When the SiH2Cl2* → SiH2Cl* + Cl* elementary reaction on Si-terminated CoSi2 ((111) facet) with an Cl precoverage of 9.0 per nm² (surface cell area 1.12 nm²) is calculated with optB88-vdW//rev-vdW-DF2 (remark: the same calculation in rev-vdW-DF2 missed its lab check on clean surfaces' barriers; the barrier may be too high, as the path starts above the reactants' lowest state; may include a further rebuilding of the surface; the clean surface was searched harder than the layer; it binds differently on the clean surface), the transition-state energy relative to that on the clean surface, both referenced to the gas phase is 2.81 eV. We ran PBEsol ΔSCF on r²SCAN+rVV10 geometries on an N atom (bonded to 2 C and Zr) of intact adsorbed ZrCp(NMe2)3 on pristine aluminum (111) substrate (areal coverage of 0.91 per square nanometer) (remark: its lab check passed, but had no case like this; partly dissociated, with a bond stretched by over 18%; the hole is probably overscreened in this small cell; a charge-transfer final state, so the main line may lie higher) and found that its N 1s core-level binding energy relative to EF (calibrated against one experimental peak) is 398.48 eV. We ran r²SCAN on a Sc-for-Al substitution adjacent to an Al vacancy in wurtzite aluminium nitride (P6_3mc, hexagonal) (charge state -3) (remark: such values missed their lab check, which had only other elements) and found that its initial-state EB(defective) − EB(pristine) for Al 2p, averaged over 2 atoms 2.7 Å from the defect center is -1.67 eV, its defect-induced change in the 2p binding energy of one aluminum atom 3.4 Å from the center of the defect (initial-state model, relative to the perfect crystal) is -1.69 eV, its defect-induced change in the 2p binding energy of one aluminum atom 3.5 Å from the center of the defect (initial-state model, relative to the perfect crystal) is -1.21 eV, its defect-induced change in the 2p binding energy of one aluminum atom 3.7 Å from the center of the defect (initial-state model, relative to the perfect crystal) is -1.02 eV, its initial-state EB(defective) − EB(pristine) for Al 2p, averaged over 2 atoms 4.0 Å from the defect center is -1.69 eV and its initial-state EB(defective) − EB(pristine) for Al 2p, averaged over 2 atoms 4.2 Å from the defect center is -1.61 eV. When the gas-phase protolysis Sc(Me-amd)3 + N2H4 → Sc(Me-amd)2(NH2NH) + HMe-amd (HMe-amd: N,N'-dimethylacetamidine, Me-amd: N,N'-dimethylacetamidinate) is calculated with ωB97M-V//ωB97X-D3(BJ) (remark: this method missed its lab check on activation energies; the saddle lies below the separated products), the H(TS) − H(separated reactants) at 298 K on the singlet (S = 0) surface is -27.5 kJ mol⁻¹. When a vanadium-for-Nb substitution in ferroelectric LN (R3c, rhombohedral) (each chemical potential set to the energy per atom of the pure element) is calculated with HSE (remark: a hybrid suits this metal reservoir poorly; not checked against measurements), the formation energy at the VBM for charge state -1 is 4.93 eV, the formation energy at the VBM for charge state -2 is 8.42 eV and the formation energy at the VBM for charge state -3 is 13.05 eV. We ran r²SCAN+rVV10 on the reaction O-Ti(NMe2)3* + H2O → O-Ti(NMe2)2(OH)* + HNMe2 (co-reactant's ligand exchange; following O-H* + Ti(NMe2)4 → O-Ti(NMe2)3* + HNMe2; the grafted Ti is bonded to two O of the surface) on hydroxylated m-ZrO2(-111) with 4.5 bridging OH per nm² (1.33 nm² supercell) (remark: not checked against measurements; includes a rearrangement after desorption) and found that its E_des of the gas-phase product is -0.09 eV. We ran LC-ωPBE-D3(BJ)/SMD//B3LYP-D4 on the Si–N bond-breaking reaction between H2F3⁻ and a cluster mimicking silicon nitride (Si(OH)F2-NHSiH3) under aqueous conditions (plus 3 explicit H2O, etchant conc. 1 M, proceeding associatively) (remark: this method missed its lab check; ωB97M-V's Si-N barriers are far below those from measured etch rates) and found that its activation free energy at 25 °C (largest rise from the reactants or any earlier minimum) is 34.6 kJ mol⁻¹ and its log10 of the pseudo-first-order Eyring rate constant per bond in s⁻¹ at 25 °C and 1 mol/L etchant is 6.7. When the band of the antisymmetric Zn-O stretch of O bonded to Hf and two Zn (one mode per cell) at the reacting site before the step O-HfCl3* + H2O → O-HfCl2(OH)* + HCl (earlier: HfCl4 binds at O-H and loses Cl as HCl) on a-InGaZnO4 surface at a coverage of 6.9 OH/nm² (cell area 1.2 nm²) is calculated with GGA-PBEsol (remark: such values missed their lab check in r2SCAN+rVV10; one small patch, and a learned potential made the glass; other bonds also changed, which the equation doesn't show), the harmonic frequency ω is 464 cm⁻¹. When Y on Hf's site in HfSiO4 (I41/amd) (charge 0, spin 1/2, about C1 symmetry, nucleus: Si with 4 O at 1.61 to 1.66 Å, 2.91 Å from the atom with the most spin) is calculated with DD-PBE0 on HSE06 geometries (remark: the defect's images may have set the spin's place), the ∫(ρ↑ − ρ↓) dV over the atom's Voronoi cell is -0.004 electrons. We ran r²SCAN on Be migration by the vacancy mechanism in Mo2C (Pbcn) (on Mo's site, paired with a vacancy of Mo, axes a < c < b) (remark: this method missed its lab check) and found that its diffusion activation energy at constant vacancy concentration is 2.13 eV. We ran HSE on interstitial H (charge 0; as H on metal; nearest metals Zn at 1.8 Å, Zn at 1.8 Å, Zn at 2.1 Å, Zn at 2.4 Å and Ga at 3.0 Å) in In-Ga-Zn oxide (amorphous, 1:3:6 metal atomic ratio) (remark: not checked against measurements; a learned potential made the glass; the structure isn't a minimum in HSE06) and found that its ½[ε(q+1/q) − ε(q/q−1)], positive if this form is never stable, counting only the hydride at -1 is 2.41 eV. We ran TASK on the C_Si defect near the SiO2/4H-SiC interface, polar-face model 3 (5.1 Å inside the a-SiO2 layer, measured from interface 1 with the Si-face (0001) of 4H-SiC, site bonded to 4 O atoms) (remark: one site in one model; includes a wider rearrangement of the stack; its depth differs with its charge; the same calculation in HSE06 missed its lab check) and found that its U_eff (q = -1) is -0.22 eV.